Calculated properties

Ti5Al2C3 in R-3m, (0001) surface
functional: the study of a molecule's splitting in DFT (RPBE, on a path from the gas that only a learned potential relaxed)
remark: on the Ti side of (0001)
dissociative adsorption barrier of gas-phase H2O (RPBE): 0.00 eV

LaB2C in R-3m, rhombohedral, (0001)-oriented surface
functional: RPBE
remark: on the second side of (0001), with the saddle 0.28 eV below the gas
dissociative adsorption barrier of gas-phase H2O (RPBE): 0.00 eV

YIrGe2 in Immm, orthorhombic, (103)-oriented surface
functional: RPBE
remark: on (103), with the saddle 0.24 eV below the gas
dissociative adsorption barrier of gas-phase H2O (RPBE): 0.00 eV

Ti4NiBi2 in I4/mcm, tetragonal, (110)-oriented surface
functional: RPBE
remark: on (110), with the saddle 0.08 eV below the gas
dissociative adsorption barrier of gas-phase H2O (RPBE): 0.00 eV

ZrCoGe in Pnma, (101) surface
functional: RPBE
remark: on (101), with the saddle 0.55 eV below the gas
dissociative adsorption barrier of gas-phase H2O (RPBE): 0.00 eV

Ti4NbN4 in I4/m, tetragonal, (001)-oriented surface
functional: RPBE
remark: on (001), O next to Ti, H to N and Ti
dissociative adsorption barrier of gas-phase H2O (RPBE): 0.32 eV
ΔE‡(H2O* dissociation, RPBE): 0.62 eV
H2O dissociation TS energy (RPBE): 0.32 eV

Fe2MoAl in Fm-3m, cubic, (110)-oriented surface
functional: RPBE
remark: on (110), O next to Mo, H to Fe
dissociative adsorption barrier of gas-phase H2O (RPBE): 0.39 eV
ΔE‡(H2O* dissociation, RPBE): 0.68 eV
H2O dissociation TS energy (RPBE): 0.39 eV

ScGa2 in Cmmm, orthorhombic, (010)-oriented surface
functional: RPBE
remark: on (010), O next to Sc, H to Ga and Sc
dissociative adsorption barrier of gas-phase H2O (RPBE): 0.19 eV
ΔE‡(H2O* dissociation, RPBE): 0.74 eV
H2O dissociation TS energy (RPBE): 0.185 eV
dissociative chemisorption energy of H2O with fragments on neighbouring sites at the RPBE level: -0.83 eV

CaHf3N4 in Cmmm, orthorhombic, (021)-oriented surface
functional: RPBE
remark: on (021), with the saddle 0.24 eV below the gas
dissociative adsorption barrier of gas-phase H2O (RPBE): 0.00 eV

Ni3PtGe4 in P21/m, monoclinic, (012)-oriented surface
functional: RPBE
remark: on (012), O next to Ge, H to Pt
dissociative adsorption barrier of gas-phase H2O (RPBE): 0.65 eV
ΔE‡(H2O* dissociation, RPBE): 0.72 eV
H2O dissociation TS energy (RPBE): 0.648 eV

TiGeSi in Cmcm, orthorhombic, (010)-oriented surface
functional: RPBE
remark: on (010), O next to Ge, H to Ge and Ti
dissociative adsorption barrier of gas-phase H2O (RPBE): 1.15 eV
ΔE‡(H2O* dissociation, RPBE): 1.21 eV
H2O dissociation TS energy (RPBE): 1.15 eV